{"formula": "tetragonal Hf0.5Zr0.5O2:Ti (P42/nmc, Ti at 6.25% of cations)", "case": "clamped to the polar phase's (111) plane at +1% biaxial strain, in its own lowest orientation, one quasi-random Hf15Zr15Ti2O64 cell", "xc": "LDA", "remark": "not checked against measurements", "mean electronic dielectric constant": 5.45}
{"formula": "(Y, Nb) co-doped monoclinic HfO2 (P21/c) with 3.12% Y and 3.12% Nb on the cation sites", "case": "stress-free, one quasi-random Hf30YNbO64 cell", "xc": "r2SCAN+rVV10", "remark": "not checked against measurements", "mean electronic dielectric constant": 4.63}
{"formula": "monoclinic (P21/c) ZrO2 with La on 12.5% of the cation sites and compensating vacancies on 3.12% of the O sites, with the dopants clustered on neighbouring sites", "case": "stress-free, Zr28La4O62 cell", "xc": "LDA", "remark": "not checked against measurements; a more distorted form of the stress-free monoclinic phase is lower", "mean electronic dielectric constant": 5.19}
{"formula": "polar orthorhombic (Pca21) HfO2 with N on 6.25% of the anion sites and compensating vacancies on 3.12% of the O sites", "case": "stress-free, Hf32O58N4 cell", "xc": "HSE06", "remark": "not checked against measurements", "mean electronic dielectric constant": 4.58}
{"formula": "monoclinic P21/c Hf0.5Zr0.5O2 with 12.5% of the cation sites substituted by Mo and 6.25% left vacant for charge compensation", "case": "stress-free, one quasi-random Zr14Hf12Mo4O64 cell", "xc": "r²SCAN", "remark": "not checked against measurements", "mean electronic dielectric constant": 4.91}
{"formula": "vacancy-compensated 12.5 cation% La-doped HfO2 in the polar Pca21 structure (3.12% of O sites vacant, dopants grouped on neighbouring cation sites)", "case": "stress-free, Hf28La4O62 cell", "xc": "PBEsol", "remark": "not checked against measurements; the polar phase is strongly distorted", "mean electronic dielectric constant": 5.04}
{"formula": "Sc/V co-doped tetragonal ZrO2 (P42/nmc) with 6.25% Sc and 6.25% V on the cation sites", "case": "stress-free, one quasi-random Zr28Sc2V2O64 cell", "xc": "r2SCAN+rVV10", "remark": "not checked against measurements; the cell is held, and may deform if free", "mean electronic dielectric constant": 5.16}
{"formula": "charge-compensated Al/Sc co-doped polar orthorhombic Hf0.5Zr0.5O2 (Pca2_1) with Al on 6.25% and Sc on 6.25% of cation sites and vacancies on 3.12% of O sites", "case": "stress-free, one quasi-random Hf14Zr14Al2Sc2O62 cell", "xc": "r2SCAN+rVV10", "remark": "not checked against measurements; a more distorted form of the stress-free polar phase is lower", "mean electronic dielectric constant": 4.76}
{"formula": "tetragonal (P42/nmc) HfO2 with Sc on 12.5% of the cation sites and compensating vacancies on 3.12% of the O sites", "case": "clamped to the polar phase's (111) plane at -2% biaxial strain, in its own lowest orientation, one quasi-random Hf28Sc4O62 cell", "xc": "PBEsol", "remark": "not checked against measurements; the tetragonal cell is distorted, and is tetragonal only on average", "mean electronic dielectric constant": 5.08}
{"formula": "polar orthorhombic (Pca21) Hf0.5Zr0.5O2 with Sc on 12.5% of the cation sites and compensating vacancies on 3.12% of the O sites", "case": "stress-free, one quasi-random Hf14Zr14Sc4O62 cell", "xc": "r²SCAN", "remark": "not checked against measurements", "mean electronic dielectric constant": 4.78}
{"formula": "Al/F co-substituted polar orthorhombic Hf0.5Zr0.5O2, Al at 3.12% of the cation sublattice and F at 1.56% of the anion sublattice", "case": "stress-free, one quasi-random Zr16Hf15AlO63F cell", "xc": "LDA", "remark": "not checked against measurements", "mean electronic dielectric constant": 5.25}
{"formula": "Ta/N co-substituted polar orthorhombic HfO2, Ta at 3.12% of the cation sublattice and N at 1.56% of the anion sublattice", "case": "stress-free, one quasi-random Hf31TaO63N cell", "xc": "r2SCAN+rVV10", "remark": "not checked against measurements", "mean electronic dielectric constant": 4.82}
{"formula": "tetragonal (P42/nmc) HfO2 with Sc on 6.25% of the cation sites and compensating vacancies on 1.56% of the O sites", "case": "clamped to the polar phase's (001) plane at -2% biaxial strain, in its own lowest orientation, one quasi-random Hf30Sc2O63 cell", "xc": "r2SCAN+rVV10", "remark": "not checked against measurements", "mean electronic dielectric constant": 4.77}
{"formula": "In/Nb co-doped tetragonal ZrO2 (P42/nmc) with 3.12% In and 3.12% Nb on the cation sites", "case": "stress-free, one quasi-random Zr30InNbO64 cell", "xc": "LDA", "remark": "not checked against measurements", "mean electronic dielectric constant": 5.61}
{"formula": "Y/Nb co-doped tetragonal ZrO2 (P42/nmc) with 6.25% Y and 6.25% Nb on the cation sites", "case": "stress-free, one quasi-random Zr28Y2Nb2O64 cell", "xc": "r2SCAN+rVV10", "remark": "not checked against measurements", "mean electronic dielectric constant": 5.11}
{"formula": "Gd/F co-substituted polar orthorhombic ZrO2, Gd at 6.25% of the cation sublattice and F at 3.12% of the anion sublattice", "case": "stress-free, one quasi-random Zr30Gd2O62F2 cell", "xc": "PBEsol", "remark": "not checked against measurements", "mean electronic dielectric constant": 5.38}
{"formula": "Gd-doped tetragonal (P42/nmc) Hf0.5Zr0.5O2 with Gd on 6.25% of cation sites and compensating vacancies on 1.56% of O sites", "case": "clamped to the polar phase's (111) plane at 0% biaxial strain, in its own lowest orientation, one quasi-random Hf15Zr15Gd2O63 cell", "xc": "PBEsol", "remark": "not checked against measurements; the tetragonal cell is distorted, and is tetragonal only on average", "mean electronic dielectric constant": 5.30}
{"formula": "polar orthorhombic (Pca21) ZrO2 with Al on 3.12% of the cation sites, Y on 3.12% of the cation sites and compensating vacancies on 1.56% of the O sites", "case": "stress-free, one quasi-random Zr30AlYO63 cell", "xc": "r2SCAN+rVV10", "remark": "not checked against measurements", "mean electronic dielectric constant": 4.93}
{"formula": "charge-compensated Al/Sc co-doped polar orthorhombic ZrO2 (Pca2_1) with Al on 3.12% and Sc on 3.12% of cation sites and vacancies on 1.56% of O sites", "case": "stress-free, one quasi-random Zr30AlScO63 cell", "xc": "r²SCAN", "remark": "not checked against measurements", "mean electronic dielectric constant": 4.96}
{"formula": "monoclinic Hf0.5Zr0.5O2, space group P21/c, with Sn substituted on 12.5% of the cation sublattice", "case": "stress-free, one quasi-random Hf14Zr14Sn4O64 cell", "xc": "PBEsol", "remark": "not checked against measurements", "mean electronic dielectric constant": 5.11}
{"formula": "cation-anion co-doped m-HfO2 (P21/c), V on 3.12% of cation sites, N on 1.56% of anion sites", "case": "stress-free, one quasi-random Hf31VO63N cell", "xc": "HSE06", "remark": "not checked against measurements", "mean electronic dielectric constant": 4.34}
{"formula": "monoclinic (P21/c) HfO2 with Sr on 6.25% of the cation sites and compensating vacancies on 3.12% of the O sites, with the dopants filling adjacent cation planes in turn, normal to the polar phase's c axis", "case": "stress-free, Hf30Sr2O62 cell", "xc": "r²SCAN", "remark": "not checked against measurements", "mean electronic dielectric constant": 4.44}
{"formula": "polar orthorhombic (Pca21) HfO2 with Er on 12.5% of the cation sites and compensating vacancies on 3.12% of the O sites", "case": "stress-free, one quasi-random Hf28Er4O62 cell", "xc": "LDA", "remark": "not checked against measurements", "mean electronic dielectric constant": 5.01}
{"formula": "P21/c Hf0.5Zr0.5O2 with 6.25% of the cations replaced by Y, charge-balanced by O vacancies at 1.56% site concentration", "case": "stress-free, one quasi-random Hf15Zr15Y2O63 cell", "xc": "PBEsol", "remark": "not checked against measurements", "mean electronic dielectric constant": 5.03}